Simulation summary

When cobalt oxyhydroxide (CoO(OH)) (P212121, No. 19) is calculated with DFT (r2SCAN), the mass density is 5.62 g/cc, the energy relative to competing phases is 15 meV per atom and the crystal binding energy relative to isolated atoms is 4.42 eV/atom. In the lab, CoO(OH) (NaHF2 type, R-3m) shows a density of 4.92 g/cm³ (X-ray density, X-ray powder diffraction). We ran DFT (PBE) on half-Heusler MgAuSn (F-43m, No. 216) and found that its mass density is 8.17 g/cc, its energy relative to competing phases is -41 meV per atom, its crystal binding energy relative to isolated atoms is 3.02 eV/atom and its total density of states (TDOS) at E_F is 0.35 per eV per atom. We ran DFT (PBE) on As2 Ir1 K2 (Amm2, No. 38) and found that its mass density is 4.97 g/cc, its energy relative to competing phases is 122 meV per atom, its crystal binding energy relative to isolated atoms is 3.31 eV/atom and its total density of states (TDOS) at E_F is 0.59 per eV per atom. We ran r2SCAN+U on Be1 O4 V2 (I41/a, No. 88) and found that its mass density is 4.58 g/cc and its energy relative to competing phases is 59 meV per atom. We ran r2SCAN+rVV10 on I5 In4 Rb1 (P4/mmm, No. 123) and found that its mass density is 5.25 g/cc, its energy relative to competing phases is 53 meV per atom and its crystal binding energy relative to isolated atoms is 2.55 eV/atom. When Co3 Cu1 Sn2 Zr2 (P-4m2, No. 115) is calculated with DFT (r2SCAN), the mass density is 8.77 g/cc, the energy relative to competing phases is 61 meV per atom, the crystal binding energy relative to isolated atoms is 4.82 eV/atom and the total density of states (TDOS) at E_F is 0.39 per eV per atom. We ran DFT (r2SCAN) on K2OsO4 (P-62m) and found that its mass density is 4.94 g/cc and its crystal binding energy relative to isolated atoms is 4.56 eV/atom. We ran DFT (r2SCAN) on Mg1 Te6 Zr3 (R-3, No. 148) and found that its mass density is 6.00 g/cc, its energy relative to competing phases is 21 meV per atom, its crystal binding energy relative to isolated atoms is 4.29 eV/atom and its total density of states (TDOS) at E_F is 0.46 per eV per atom. When As2 Yb3 (R-3, No. 148) is calculated with DFT (r2SCAN), the mass density is 8.73 g/cc, the energy relative to competing phases is 52 meV per atom, the crystal binding energy relative to isolated atoms is 3.72 eV/atom and the total density of states (TDOS) at E_F is 1.16 per eV per atom. We ran DFT (r2SCAN) on Y6Rh3Si5 (Cm) and found that its mass density is 5.70 g/cc, its energy relative to competing phases is 12 meV per atom, its crystal binding energy relative to isolated atoms is 5.59 eV/atom and its total density of states (TDOS) at E_F is 0.53 per eV per atom. When Al2 Ni4 Sc3 Si2 (Immm, No. 71) is calculated with DFT (PBE), the mass density is 4.82 g/cc, the energy relative to competing phases is 82 meV per atom, the crystal binding energy relative to isolated atoms is 5.01 eV/atom and the total density of states (TDOS) at E_F is 0.58 per eV per atom. When Rh2 Sr1 (Fd-3m, No. 227) is calculated with DFT (r2SCAN), the mass density is 8.56 g/cc, the energy relative to competing phases is -57 meV per atom, the crystal binding energy relative to isolated atoms is 4.50 eV/atom and the total density of states (TDOS) at E_F is 0.78 per eV per atom. Experimentally, it has a density of 8.605 g/cm³ (Cu2Mg type (C15)). We ran DFT (PBEsol) on H6 In1 Na1 Rb2 (Fm-3m, No. 225) and found that its mass density is 3.40 g/cc. When KMnP (P4/nmm) is calculated with DFT (PBE), the mass density is 2.49 g/cc, the energy relative to competing phases is -38 meV per atom, the crystal binding energy relative to isolated atoms is 3.21 eV/atom and the total density of states (TDOS) at E_F is 0.35 per eV per atom. We ran r2SCAN+rVV10 on Ba1 O3 V1 (Pm-3m, No. 221) and found that its mass density is 6.50 g/cc, its energy relative to competing phases is 48 meV per atom, its crystal binding energy relative to isolated atoms is 6.18 eV/atom and its total density of states (TDOS) at E_F is 0.29 per eV per atom. We ran DFT (r2SCAN) on Al4 Co8 Fe3 Ti1 (P4/mmm, No. 123) and found that its mass density is 7.14 g/cc, its energy relative to competing phases is 12 meV per atom, its crystal binding energy relative to isolated atoms is 4.86 eV/atom and its total density of states (TDOS) at E_F is 0.21 per eV per atom.